trigonal Ge₅Si (space group No. 156) was studied in GW (G0W0@PBE) (remark: doubtful: the step to a band edge, which was taken from another method's bands, may not hold here), where its theoretical band gap equals 0.62 eV.
Within PBEsol, cubic Sr₂NiReO₆ (space group No. 225) is found to have a theoretical band gap of 0.00 eV.
Within PBE, rhombohedral TaMnB₄ (space group No. 160) ((0001)-plane biaxial strain: -2%) is found to have a theoretical band gap of 0.00 eV.
Within rSCAN, ZrTaSi4 (space group F222) (on the lattice of TiTaSi4) is found to have a theoretical band gap of 0.00 eV.
Within PBE, monoclinic TiV₂NbO₈ (space group No. 6) (+6.75% [010]/[100] shear strain) is found to have a theoretical band gap of 0.00 eV.
Within PBEsol, zincblende indium arsenide (+2% uniaxial deformation along [111]) is found to have a theoretical band gap of 0.00 eV. In the lab, unstrained InAs (zincblende, F-43m) shows a band gap of 0.35 eV (300 K).
Within GW (G0W0@PBE), cubic ZnO (zinc oxide) (space group No. 216) is found to have a theoretical band gap of 1.74 eV. Measurements on ZnO (F-43m) find a band gap of 3.27 eV (zinc blende).
Within PBE, a sheet of WSeTe is found to have a theoretical band gap of 1.19 eV.
tetragonal YPb₂NbO₆ (space group No. 123) was studied in r²SCAN, where its theoretical band gap equals 1.50 eV.
Within PBE, anti-K2NiF4-type Ca₄As₂O is found to have a theoretical band gap of 1.18 eV.
orthorhombic MgGeAs₂ (magnesium germanium arsenide) (space group No. 33) was studied in r²SCAN+D3(BJ), where its theoretical band gap equals 1.30 eV.
rhombohedral La₂ScAlO₆ (space group No. 148) was studied in PBE, where its theoretical band gap equals 4.37 eV.
RbKNb2O6 (space group P4/mmm) (-0.8% uniaxial strain along [001]) was studied in TPSS, where its theoretical band gap equals 1.57 eV.
Within B3LYP, sphalerite-type cadmium telluride ((110)-plane biaxial strain: +1%, cell clamped out of plane) is found to have a theoretical band gap of 1.78 eV. In experiments on unstrained CdTe (F-43m), the band gap is 1.45 eV (bulk).
rhombohedral ZrSi₃O₈ (space group No. 160) (at 1.5 gigapascals) was studied in HSE06@PBE, where its theoretical band gap equals 6.13 eV.
Within PBE0@PBE, MgSnO2 (space group P4mm) is found to have a theoretical band gap of 3.16 eV.
Within HSEsol, tetragonal Li₄SrSe₂I₂ (space group No. 123) (+2% [110] uniaxial strain, lateral dimensions fixed) is found to have a theoretical band gap of 3.02 eV.
Within HSEsol, a nanosheet of GeBi₂Te₄ (biaxial in-plane strain ε = -1%) is found to have a theoretical band gap of 0.76 eV.
AlB2N3 (space group C2/m) was studied in HSE06@PBE, where its theoretical band gap equals 4.38 eV.
Within PBEsol, tetragonal WGeSi (space group No. 107) ((001)-plane biaxial strain: -0.75%) is found to have a theoretical band gap of 0.00 eV.
monoclinic B₄N₃Sb (space group No. 8) was studied in PBE, where its theoretical band gap equals 0.00 eV.
hexagonal NbWS₂Se₂ (space group No. 187) (+1.5% uniaxial deformation along [11-20]) was studied in PBE+D3(BJ), where its theoretical band gap equals 0.00 eV.
trigonal ordered Ge₀.₂₅Si₀.₇₅ (space group No. 156) (+0.8% uniaxial deformation along [0001]) was studied in PBEsol, where its theoretical band gap equals 0.31 eV.
Within HSE06@PBE, 10H-zinc sulfide ((0001)-plane biaxial strain: +1%) is found to have a theoretical band gap of 3.29 eV. When unstrained ZnS (sphalerite, F-43m) is measured, the band gap is 3.7 eV (0 K).